Simulation summary

vacuum-separated ZrO₂ (001) slab containing 6 cation layers and constructed from the monoclinic structure (space group P21/c), 2×1 cell, bare, doped with 2 Nd for Zr and 1 O vacancy per 54 Å² cell, dopants in the second cation layer by r2SCAN on r2SCAN+rVV10 geometries (remark: the same calculation in r2SCAN+rVV10 missed its lab check; includes a lasting rearrangement of the host; the doped film is only metastable with the dopants in the middle; includes a rearrangement of a face with the dopants in the middle) -> dopant segregation energy referenced to the mid-film site, negative when segregation is favored -0.557 eV per Nd